PBE run on cubic LiBiS2 (Fd-3m) finished: formation enthalpy = -0.75 eV/atom
r²SCAN run on orthorhombic EuGdLuO4 (Pmc21) finished: formation enthalpy = -3.56 eV/atom
r²SCAN+rVV10 run on TlAl2SbO6 (C2/m) finished: formation enthalpy = -2.29 eV/atom
PBE run on CrB3O6 (Fdd2) finished: formation enthalpy = -2.15 eV/atom
r²SCAN run on hexagonal Sc3NiPd2Al3 (P-62m) finished: formation enthalpy = -0.81 eV/atom
HSE06 run on SrSm2BeO5 (P2221) finished: formation enthalpy = -3.20 eV/atom
r²SCAN0 run on LiBeF3 (C2/c) finished: formation enthalpy = -3.47 eV/atom; vs measured: LiBeF3 (phase not stated): formation enthalpy -3.421 eV/atom (298 K)
r²SCAN+D3 run on rhombohedral PBr7Cl10 (R3) finished: formation enthalpy = -0.32 eV/atom
r²SCAN run on LuAg2 (I4/mmm) finished: formation enthalpy = -0.31 eV/atom
PBE run on monoclinic Li2MnS3 (C2/m) finished: formation enthalpy = -0.95 eV/atom
r²SCAN+D4 run on monoclinic LaAcBiI5 (C2/m) finished: formation enthalpy = -1.58 eV/atom
PBE run on CsCl-type TiN (Pm-3m) finished: formation enthalpy = -0.81 eV/atom; vs measured: TiN (B1, Fm-3m): formation enthalpy -336.2 kJ/mol, or -1.742 eV/atom (298 K)
r²SCAN run on rhombohedral CsSr2NpO6 (R3m) finished: formation enthalpy = -2.79 eV/atom
r²SCAN+U run on monoclinic CuCoMnF6 (Pc) finished: formation enthalpy = -2.37 eV/atom
optB86b-vdW run on hexagonal SnP (P63/mmc) finished: formation enthalpy = 0.06 eV/atom
PBE run on monoclinic Pb3V2O8 (C2) finished: formation enthalpy = -1.91 eV/atom; vs measured: Pb3V2O8 (P21/c): formation enthalpy -2374 kJ/mol (298 K)
r²SCAN+U run on tetragonal CrSnO4 (I41md) finished: formation enthalpy = -1.94 eV/atom
r²SCAN+rVV10 run on cubic Li3Bi (Fm-3m) finished: formation enthalpy = -0.62 eV/atom; vs measured: formation enthalpy -232.3 kJ/mol
r²SCAN+U run on monoclinic Li2CoTcO4 (C2) finished: formation enthalpy = -1.85 eV/atom
HSE06 run on tetragonal BiOI (P4/nmm) finished: formation enthalpy = -0.93 eV/atom
rev-vdW-DF2 run on trigonal Cs2TiI6 (P-3m1) finished: formation enthalpy = -1.15 eV/atom
r²SCAN+rVV10 run on hexagonal SrHgSn (P63/mmc) finished: formation enthalpy = -0.65 eV/atom
r²SCAN run on trigonal MgAl3GeS5 (P-3m1) finished: formation enthalpy = -1.16 eV/atom
r²SCAN run on monoclinic Cd3C2O5(CO3)2 (C2) finished: formation enthalpy = -1.42 eV/atom